Simulation summary

crystal; system; functional; remark; shortest bond from adsorbate H to surface Al [Å]; longest Al-C bond length within the adsorbate [Å]; Al-H bond length within the adsorbate [Å]
AlH(CH3)2 on iodine-covered, Al-terminated θ-CuAl2(001) (I coverage 6.8 nm⁻²); lateral cell area: 1.46 nm²; rev-vdW-DF2; "the surface itself rearranges; an adsorbed state may be short-lived"; 1.69; 1.97; 1.74